Within r2SCAN+rVV10, the reaction SiH3CH3(g) → SiH2CH3* + H* (dissociative adsorption) at facing atoms of two dimer rows (bare Si and bare Si) on clean Si(001)-2×1 (2.36 nm² cell) (remark: a state with two lone dangling bonds may have a lower, spin-polarized form) is found to have a d(Si-Si) of the new bond, product of 2.34 Å and an interatomic distance of the newly created H-Si bond in the reaction product of 1.49 Å.